First-principles data

crystal; space group; system; method; remark; result
indium bismuth sulfide (InBiS); C2/m; sheet, layer number N = 1; r²SCAN+D3(BJ); -; electron affinity 3.37 eV
Ba-Ca compound Ba5Ca; P4/mmm; neutral helium interstitial, Ca-rich limit, 24-atom supercell; HSE06; doubtful: it includes the strain energy of another functional's geometry; defect formation energy 0.74 eV